Computed values

Within SevenNet-l3i5 (machine-learned potential), ordered CuCo2Sn0.75Si0.25 (R-3m) is found to have a volume of 13 Å3/atom.
Within optB86b-vdW, Cd3SnS2Se2 (Pmm2) is found to have a formation energy from the elements of -0.6 eV/atom.
Cs4RbCuSb2 (R-3m) (+1% uniaxial strain along [1-100]) was studied in DFT-PBEsol (remark: doubtful), where its directionally averaged hole effective mass (harmonic mean) equals 0.814 m0.
ordered Sn0.5Ge1.5O3 (R3) was studied in DFT (LDA), where its directionally averaged hole effective mass (harmonic mean) equals 0.890 m0.
Ca3Mg2Cu2As4 (P-3m1) was studied in SevenNet-l3i5 (machine-learned potential), where its Hill shear modulus equals 32.59 GPa, its VRH Young's modulus equals 82.34 GPa, its stiffness matrix element C11 equals 119.2 GPa, its stiffness matrix element C12 equals 45.67 GPa, its stiffness matrix element C13 equals 33.46 GPa and its stiffness matrix element C33 equals 75.28 GPa.
TlNaZn3O4 (Cm) was studied in MACE-MPA-0 (machine-learned potential), where its bulk modulus B equals 68 GPa.
KTlCl4 (I41/a) (biaxially strained by +3% in the (100) plane) was studied in DFT (LDA), where its theoretical minimum vertical band gap equals 2.210 eV.
Rb2SCl4Br2 (I4/mmm) was studied in DFT-PBEsol, where its effective mass of electrons equals 0.44 m0.
Within DFT-r2SCAN, InZrN2 (P4/mmm) (lattice fixed to that of YZrN2) is found to have a ⟨dNN⟩ of 2.361 Å and an In-site bond length averaged over the 6 nearest neighbours of 2.363 Å.
Within MS2, GeC (P-6m2) is found to have a theoretical energy gap of 0.0 eV.
Within DFT-PBEsol, Y2Co3RuGe4 (P-4m2) (remark: doubtful) is found to have a magnetic moment per atom of 0.1 μ_B/atom.
Within DFT-r2SCAN, Mg2Zn3Te2O3 (P1) is found to have a volume of 17 Å3/atom.
Within rev-vdW-DF2, MnS2 (P63mc) is found to have a density of electronic states g(E) within roughly 0.2 eV on either side of the Fermi level of 0.497 states/eV per atom, a spin polarisation near the Fermi level of -13.47 %, a Hill shear modulus of 16.81 GPa, a VRH Young's modulus of 42.75 GPa, a stiffness matrix element C11 of 84.56 GPa and a stiffness matrix element C12 of 16.74 GPa.
Within DFT-HSE06, Sc4Ag2CuAl (R-3m) is found to have a bulk modulus B of 85 GPa.
Ta2MnPt9 (P4/mmm) was studied in DFT-PBEsol (remark: without LO-TO splitting), where its highest optical phonon frequency at Γ equals 203 1/cm.
Within DFT-HSE06, LuSbO4 (P2/c) is found to have a theoretical energy gap of 4.1 eV.